Calculated properties

[r²SCAN] Fe₂GeHf in Fm3̄m, (110)-oriented surface, 8.4 Å film (remark: doubtful): surface energy = 1.90 J m⁻²
[PET-OMat-S (machine-learned potential)] Si4C3Ge in Pmn21, (010) surface, 11.5 Å film: surface energy = 1.06 J m⁻²
[HSE12s] AlAuNb in P6̄m2, (112̄0)-oriented surface, 10.9 Å film (remark: doubtful: it includes the strain energy of another functional's geometry): surface energy = 1.79 J m⁻²
[MS-PBEl] Au₃Mg₂Ti in P4/mmm, (110)-oriented surface, 8.9 Å film (remark: doubtful: it includes the strain energy of another functional's geometry): surface energy = 1.09 J m⁻²
[HSE] CuOPU in P4/nmm, (100)-oriented surface, 7.4 Å film (remark: doubtful: it includes the strain energy of another functional's geometry): surface energy = 1.39 J m⁻²
[GGA-PBEsol] GeSnTe₃ in Ima2, (010)-oriented surface, 12.6 Å film: surface energy = 0.20 J m⁻²
[PET-MAD-S 1.6 (machine-learned potential)] Cd₄MgS₃Se₂ in R3m, (112̄0)-oriented surface, 6.3 Å film: surface energy = 0.48 J m⁻²
[GGA-PBEsol] Sc₂TiZn₆ in P6/mmm, (101̄0)-oriented surface, 12.8 Å film: surface energy = 1.66 J m⁻²
[HSE] HfN₅Y₄ in I4/m, (110)-oriented surface, 16.0 Å film (remark: doubtful: it includes the strain energy of another functional's geometry): surface energy = 1.81 J m⁻²
[HSE] Fe2Co3Pd3 in P3m1, (11-20) surface, 4.0 Å film (remark: doubtful: it includes the strain energy of another functional's geometry): surface energy = 1.82 J m⁻²
[PET-OMAD-S (machine-learned potential)] Ir₃Ti₄ in P6₃/m, (0001)-oriented surface, 11.0 Å film: surface energy = 2.26 J m⁻²
[GGA-PBEsol] BaTeS3 in Pnma, (001) surface, 11.0 Å film: surface energy = 0.29 J m⁻²